Simulation summary

DFT-PBEsol run on tungsten cluster (n = 6) on a bare monoclinic-phase ZrO2(-111) substrate, unreacted adsorbed state (remark: the same calculation in r2SCAN+rVV10 missed its lab check; rests on an intact structure that is metastable against reacting with the surface) finished: ΔE(upright or heaped − flat-lying) = -1.57 eV
r²SCAN+rVV10 run on m-HfO2(-111) surface, adsorbate-free, reaction AlMe2* → AlMe* + Me* (further dissociation; following AlMe3 → AlMe2* + Me*; the grafted Al is bonded to two O of the surface), A_cell = 1.31 nm² (remark: not checked against measurements) finished: reaction energy (E_products − E_reactants) = 0.83 eV, reaction energy (to the product, at the best site found) = 0.70 eV
rev-vdW-DF2 run on uncoated RuO2(110) substrate, ordered monolayer of the phosphonic acid C4H11O3P (R-PO(OH)2 → RPO3H* + H*, R = butyl, H* on a surface anion), packing density 3.4 molecules/nm², 2 per supercell (remark: this kind of calculation missed its lab check; r2SCAN+rVV10's magnetism here may be an artefact; a proton has passed between the heads, so the equation gives their average form; without spin, though the layer may be magnetic) finished: coating thickness t (highest atom of the surface before coating to highest atom of the monolayer, H ignored) = 5.1 Å
ωB97X-D3(BJ) run on gas-phase TS for protolytic formation of W(HCOO)Br4 from WBr5 and HCOOH with release of HBr, on the S = 1/2 spin surface finished: absolute value of the imaginary frequency = 69 1/cm, Hirshfeld charge of the first reactant fragment = 0.01 e, integrated spin density on the atoms of reactant 1 = 1.00
r²SCAN + T-matrix run on wurtzite AlN, zirconium substituting for aluminum, net charge +1 e (remark: not checked against measurements; the defect's scattering is probably a little low; a charged defect's resonance can depend on the cell's size) finished: frequency of the lowest phonon-scattering resonance, sharp or broad, determined from scattering phase shifts = 4.1 THz
r²SCAN ΔSCF on r²SCAN+rVV10 geometries run on hydroxyl-covered hexagonal La2O3(0001) bearing 10.0 OH groups per square nanometer, surface O atom (bonded to H and La, and to Al of the adsorbate; 0.2 Å above the adsorbate-free surface's top heavy atom) beside the adsorbed product of the step O-H* + O-AlMe2* → (O)2AlMe* + CH4 (earlier: AlMe3 monomer binds at O-H and loses Me as CH4), at a coverage of 0.83/nm² (remark: its lab check passed, but had no case like this; one of several forms of this termination; the surface is metastable, as it has a lower form; the substrate's O line converged slowly; the product may have lower forms; a little less sure, as it converged slowly) finished: O 1s binding energy shift relative to the substrate peak = 3.31 eV, relaxation contribution to the O 1s chemical shift with respect to the substrate peak = 1.72 eV
ωB97M-V/C-PCM//B3LYP-D4 run on the aqueous cleavage of the Si-O bond of Si(CH3)2-O in the ring Si(CH3)2O(SiH2O) (a cluster model of a low-k organosilicate) by OH⁻, 3 further explicit waters, etchant at 1 mol/L, direct path with no adduct (remark: this method missed its lab check) finished: overall free-energy barrier ΔG‡ (25 °C, largest climb from the reactants or any earlier minimum) = 39.4 kJ/mol, log10 of the Eyring rate constant per bond (s⁻¹) at 25 °C and 1 M etchant = 5.9
r²SCAN+rVV10 run on α-cristobalite SiO2(101) at a surface fluorine density of 4.9 nm⁻², etch step (*O)2SiF2 + Cl(g) → (*O)SiClF2 + *O• (Cl• breaking the Si-O back bond, from the Si side; once the site has reacted with 1 HF), 1.63 nm² slab cell finished: zero-point energy correction to the activation barrier, relative to the adsorbed state = -0.05 eV
LAK on r²SCAN geometries run on a-InGaZnO4 (low density, 5.24 g/cc), O atom (bonded to 2 Ga; 2.61 Å from the defect) at an O vacancy holding one H (charge -1; as H on metal; the missing O was bonded to 1 In, 1 Ga and 1 Zn; nearest metals Ga at 1.5 Å, Zn at 1.7 Å, In at 2.3 Å, Zn at 3.0 Å and Zn at 3.3 Å) (remark: such values missed their lab check; a learned potential made the glass; it may ionize in a larger cell; metals trap two of the electrons, and in HSE06 such forms are almost never as stable as charge +1) finished: oxygen-17 quadrupolar coupling C_Q = 4.49 MHz
r²SCAN+rVV10//rev-vdW-DF2 run on reaction Cu(acac)* + H* → Cu* + Hacac* on Al/Cu-terminated θ-CuAl2(101), Hacac: acetylacetone (enol), acac: acetylacetonate (remark: this method puts whole depositions too far uphill) finished: reaction energy with each species adsorbed separately = 0.93 eV
harmonic transition-state theory on r²SCAN+rVV10//rev-vdW-DF2 run on reaction of Ru(CH3CH(CH2)CH3)F4* with H* to form RuF4* and CH3CH(CH3)CH3* on Al/Ru-terminated RuAl(110) (remark: the same calculation in rev-vdW-DF2 missed its lab check on barriers; a much lower path may exist; the slab's lower magnetic state isn't used) finished: 200 °C forward rate constant per site at unit coverages, log10(k/s⁻¹) = -3.6, 300 °C forward rate constant per site at unit coverages, log10(k/s⁻¹) = -0.7, 400 °C forward rate constant per site at unit coverages, log10(k/s⁻¹) = 1.3
DFT-PBEsol run on polar orthorhombic (Pca21) HfO2 with Sc on 6.25% of the cation sites and compensating vacancies on 1.56% of the O sites, (111) layer under equibiaxial strain of +2%, one Hf30Sc2O63 special quasi-random cell, domain-wall-free switching with interchange of spacer and polar sublayers (remark: the same calculation in r2SCAN+rVV10 missed its lab check; another path to the same state is lower; real films switch at far lower fields) finished: intrinsic switching field from the maximum slope of the energy path, forward = 15.0 MV/cm, intrinsic coercive field from the maximum slope of the switching path, backward = 14.4 MV/cm
DFT-PBEsol run on Sc at the bcc Mo Σ19 (116)[1-10] symmetric tilt boundary, one impurity atom per 0.61 nm² (remark: only its sign in r2SCAN was checked against measurements) finished: ΔW_sep per solute atom (Rice-Wang), as-cleaved solute site, negative for embrittlement = 0.44 eV
DD-RSH-CAM run on cristobalite-like GeSe2 (space group I-42d), silver in an interstitial position (remark: a lower state may be missing; less sure for a partly filled d or f shell; a charge may not be stable; this method missed its lab check) finished: (−2/−1) thermodynamic transition level above the valence band edge = 2.82 eV, (−2/−1) thermodynamic transition level below the conduction band edge = 0.03 eV
HSE06 ΔSCF run on monoclinic HfO2(001) on amorphous SiO2, Si atom (bonded to 4 O at 1.57 to 1.88 Å; 1.7 Å from the defect's centre; 3.8 Å into the amorphous SiO2 from the interface) at an O vacancy (charge +2; 4.6 Å into the amorphous SiO2 from the interface) in a stack (remark: atoms' shifts narrowly missed their lab check; one small model of the interface; the frozen core made Si's shifts 12% too large in test molecules; not converged with the cell's size) finished: Si 2p BE shift vs. the same atom without the defect = 2.28 eV
DFT-r2SCAN run on amorphous 1:3:2 indium-gallium-zinc oxide, O atom (bonded to 1 In and 2 Ga; 3.61 Å from the defect) at interstitial H (charge +1; as a hydroxyl; nearest metals Ga at 2.3 Å, Zn at 2.4 Å, Zn at 2.5 Å, Zn at 2.7 Å and Ga at 2.9 Å) (remark: such values missed their lab check; a learned potential made the glass; includes a lasting rearrangement of the glass) finished: oxygen-17 quadrupolar coupling C_Q = 4.99 MHz, EFG tensor asymmetry = 0.53